DFT results

PET-OMat-S (machine-learned potential) predicts that VPtNi (space group Imm2) has a G_H of 94.29 GPa and an E_Hill of 247.8 GPa.

GGA-PBEsol gives neutral antisite germanium on the zirconium sublattice (Ge_Zr) (5-fold site) in Zr2V2GeSi (space group P4mm) (24-atom supercell, referenced to the pure elements) a ΔE_f of 3.4 eV.

PET-OMAD-S (machine-learned potential) gives TlBi2 (space group P6/mmm) a formation energy per atom of 0.0 eV atom⁻¹.

HSE predicts that a (001) film of CsCl (cesium chloride) (thickness ~11 Å, Ag replacing the outermost Cs atoms) has a valence band maximum below the vacuum level of 7.8 eV.